DFT results

* clean NiSi(010) with adsorbed HF, face indexed in Pnma with b the shortest axis, molecular adsorption, coverage 0.89 nm⁻²: r²SCAN+rVV10 (remark: the thin slab distorts; the surface is metastable, as it has a lower form; at best metastable, as a reacted form is lower in r2SCAN+rVV10) d_min(F_ads-Ni_surf) 2.30 Å, maximum change in F–H bond length upon adsorption 0.025 Å